DFT results

Formula; Space group; System; Functional; Remark; Result
tetragonal TlS; I4/mcm; (301) surface, ending in S over 2 Tl, from the bulk band edges; HSE06 hybrid DFT; -; ionisation energy 5.00 eV
Cd2GeP4; Pnma; C on P's site, site 8d at 0.04 0.52 0.67; r2SCAN with HSE06 band edges; -; "(−/0) level relative to the valence band maximum 0.04 eV; (−/0) level's depth below the conduction band minimum 1.22 eV"
baddeleyite (zirconia); -; Ga–C defect pair (Ga_Zr–C_O); PBE0; -; "E_b (positive means attraction) for C_O³⁺ + Ga_Zr⁻ ⇌ (C_O–Ga_Zr)²⁺ 2.49 eV; E_b (positive means attraction) for C_O²⁺ + Ga_Zr⁻ ⇌ (C_O–Ga_Zr)⁺ 2.36 eV; E_b (positive means attraction) for C_O²⁻ + Ga_Zr⁻ ⇌ (C_O–Ga_Zr)³⁻ 0.28 eV"
Ti3Sn7O20; Cmmm; interstitial H, in the growth that favours it most; r2SCAN with HSE06 band edges; further charges may be stable; midgap formation energy -0.18 eV